PBE run on B2 CoAl (space group Pm-3m), (110) surface, 16.1 Å film finished: density of states within about 0.2 eV of the Fermi energy = 0.494 states/eV per atom
PBEsol run on HfGeO4 (space group P21/c) finished: formation energy from the elements = -2.64 eV atom⁻¹
PBE+D3(BJ) run on In2SeS (space group P63mc), sheet, 2 layers (remark: doubtful) finished: valence band maximum below the vacuum level = 6.07 eV
HSEsol run on (0001) Mg2Pt3O8 surface (space group R-3m, no. 166), 14.5 Å thin film finished: electron affinity = 5.19 eV
r²SCAN run on ordered W0.5Mo0.5S1.75Se0.25 (space group Pm, no. 6), 2D sheet, 1 monolayer (remark: doubtful) finished: electron affinity = 3.94 eV
PBE run on ordered Ge0.375Si0.625 (space group R3m, no. 160), neutral O interstitial, 32 atoms per supercell finished: largest host-atom relaxation distance = 0.449 Å
PET-MAD-S 1.6 (machine-learned potential) run on (001) Pt3Ag2 surface (space group C2/m, no. 12), 4.5 Å thin film finished: surface formation energy = 1.34 J/m2
BLYP run on (11-20) CuPt-ordered Ga0.5Al0.5As surface, 16.0 Å thin film finished: valence band maximum below the vacuum level = 4.81 eV
HSE06 run on Sn2GeSTe2 (space group P3m1) finished: calculated lowest direct bandgap = 0.319 eV
PBEsol run on w-boron nitride, C-on-N substitution, 1 out of 36 finished: calculated width of the largest electronic gap close to E_F = 4.601 eV, calculated energy gap between occupied and unoccupied states = 0.000 eV [experiment: undoped BN (hexagonal (h-BN), P63/mmc): band gap 5.8 eV (reflection)]
PBE run on GeSiO4 (space group P21), (001) surface, 14.3 Å film finished: electron affinity = 5.46 eV
PBE run on awaruite (Ni3Fe) finished: magnetic moment per atom = 1.21 Bohr magnetons per atom [experiment: saturation moment per atom 1.22 μB (single crystal, 300 K, atomically ordered, volume magnetization)]